Computed values

PBEsol run on Na3Y2LuS6 [C2/m] finished: static ε_r = 13
PBE run on C₂SiTi [R3m, rhombohedral] finished: static ε_r = 20
PBEsol run on CaMg2As2 [P-3m1], at 1 GPa finished: static ε_r = 15
PBEsol run on ScAlN2 [P-4m2] finished: static ε_r = 11
PBEsol run on C₂HfSi [P3m1, trigonal] finished: static ε_r = 18
PBEsol run on Mg3ZnSe4 [Cm] finished: static ε_r = 8
LDA run on Ba₃CdF₈ [Pm3̄m, cubic] finished: static ε_r = 9
PBEsol run on Ga2AlP2As [Cm] finished: static ε_r = 13